Computed values

Compound & System & Method & Remark & Substitutional N energy relative to the most stable N site there [eV] & E(N_i) − E(most stable N state there) [eV] \\
\hline
N diffusion along the coincidence interface of Rh(111) with β-Si3N4(0001) & matched at 25:3 surface cells, rotated by 30°, Si3N4 strained by 2% and 2% & PBEsol & the same calculation in r2SCAN missed its lab check; an idealized interface & 0.54 & 0.00 \\